Computed values

At the PBEsol level, V5OsSi2 (P-4m2) shows an elastic constant C33 of 504.8 GPa, an elastic constant C44 of 129.9 GPa, a Poisson's ratio (Hill average) of 0.249, a longitudinal speed of sound in a polycrystal of 7.238 km/s, a transverse speed of sound in a polycrystal of 4.182 km/s and an elastic Debye temperature of 594.6 K.
According to r2SCAN, K2AgCoCl6 (P-3m1) has an elastic constant C33 of 35.79 GPa, an elastic constant C44 of 2.00 GPa and a Poisson's ratio (Hill average) of 0.318.
According to HSE06, the rubidium palladium nickel hydride Rb2PdNiH6 (P-3m1, no. 164) (in the unit cell of K2PdNiH6) has an elastic constant C33 of 153.6 GPa, an elastic constant C44 of 5.88 GPa, a Poisson's ratio (Hill average) of 0.331, a longitudinal speed of sound in a polycrystal of 3.669 km/s, a transverse speed of sound in a polycrystal of 1.844 km/s and an elastic Debye temperature of 256.0 K.
At the rVV10 level, the lanthanum selenide La3Se4 (R-3m, no. 166) shows an elastic constant C33 of 41.69 GPa, an elastic constant C44 of 7.18 GPa and a Poisson's ratio (Hill average) of 0.336.
At the PBEsol level, intermetallic LaPd6Bi (P4/mmm, no. 123) shows an elastic constant C33 of 192.1 GPa, an elastic constant C44 of 61.11 GPa, a Poisson's ratio (Hill average) of 0.344, a longitudinal speed of sound in a polycrystal of 4.201 km/s, a transverse speed of sound in a polycrystal of 2.050 km/s and an elastic Debye temperature of 264.8 K.
According to PBEsol+U+D4, the calcium strontium uranium oxide Ca2SrUO6 (R-3, no. 148) has an elastic constant C33 of 148.6 GPa, an elastic constant C44 of 45.64 GPa, a Poisson's ratio (Hill average) of 0.300, a longitudinal speed of sound in a polycrystal of 5.564 km/s, a transverse speed of sound in a polycrystal of 2.975 km/s and an elastic Debye temperature of 397.9 K.
According to r2SCAN, intermetallic WNi8 (I4/mmm, no. 139) has an elastic constant C33 of 321.1 GPa, an elastic constant C44 of 145.1 GPa, a Poisson's ratio (Hill average) of 0.323, a longitudinal speed of sound in a polycrystal of 5.835 km/s, a transverse speed of sound in a polycrystal of 2.984 km/s and an elastic Debye temperature of 448.4 K.
According to PBEsol, the yttrium iron carbide YFe2C2 (I4/mmm, no. 139) (in the unit cell of LaFe2C2) has an elastic constant C33 of 166.0 GPa, an elastic constant C44 of 27.28 GPa, a Poisson's ratio (Hill average) of 0.264, a longitudinal speed of sound in a polycrystal of 5.558 km/s, a transverse speed of sound in a polycrystal of 3.148 km/s and an elastic Debye temperature of 455.2 K.
According to PBEsol, the strontium iridium silicide SrIr2Si2 (I4/mmm, no. 139) has an elastic constant C33 of 157.6 GPa, an elastic constant C44 of 93.27 GPa, a Poisson's ratio (Hill average) of 0.203, a longitudinal speed of sound in a polycrystal of 5.003 km/s, a transverse speed of sound in a polycrystal of 3.054 km/s and an elastic Debye temperature of 387.1 K.
At the r2SCAN level, the calcium gold antimonide Ca4Au3Sb (I4/mmm, no. 139) shows an elastic constant C33 of 87.67 GPa, an elastic constant C44 of 25.60 GPa, a Poisson's ratio (Hill average) of 0.286, a longitudinal speed of sound in a polycrystal of 3.447 km/s, a transverse speed of sound in a polycrystal of 1.888 km/s and an elastic Debye temperature of 215.0 K.
According to HSE06, Y2Sb (P4/nmm) has an elastic constant C33 of 157.6 GPa, an elastic constant C44 of 36.93 GPa, a Poisson's ratio (Hill average) of 0.242, a longitudinal speed of sound in a polycrystal of 4.488 km/s, a transverse speed of sound in a polycrystal of 2.617 km/s and an elastic Debye temperature of 284.1 K.
At the HSE06 level, cobalt digermanide (I4/mcm, no. 140) shows an elastic constant C33 of 307.6 GPa, an elastic constant C44 of 36.25 GPa, a Poisson's ratio (Hill average) of 0.311, a longitudinal speed of sound in a polycrystal of 5.524 km/s, a transverse speed of sound in a polycrystal of 2.894 km/s and an elastic Debye temperature of 405.4 K.
At the r2SCAN level, the cesium strontium phosphide CsSrP (P4/nmm, no. 129) (in the unit cell of CsCaP) shows an elastic constant C33 of 49.58 GPa, an elastic constant C44 of 6.44 GPa, a Poisson's ratio (Hill average) of 0.338, a longitudinal speed of sound in a polycrystal of 3.403 km/s, a transverse speed of sound in a polycrystal of 1.683 km/s and an elastic Debye temperature of 171.9 K.
At the PBEsol level, magnesium indium selenide (P-42m, no. 111) shows an elastic constant C33 of 39.20 GPa, an elastic constant C44 of 21.73 GPa, a Poisson's ratio (Hill average) of 0.287, a longitudinal speed of sound in a polycrystal of 3.340 km/s, a transverse speed of sound in a polycrystal of 1.826 km/s and an elastic Debye temperature of 200.0 K.
At the PBEsol level, Sc4InC2Pb (P-6m2) shows an elastic constant C33 of 173.7 GPa, an elastic constant C44 of 49.27 GPa, a Poisson's ratio (Hill average) of 0.236, a longitudinal speed of sound in a polycrystal of 5.343 km/s, a transverse speed of sound in a polycrystal of 3.140 km/s and an elastic Debye temperature of 394.1 K.
At the r2SCAN level, the lutetium copper oxide LuCuO2 (P63/mmc, no. 194) shows an elastic constant C33 of 327.3 GPa, an elastic constant C44 of 15.52 GPa and a Poisson's ratio (Hill average) of 0.367.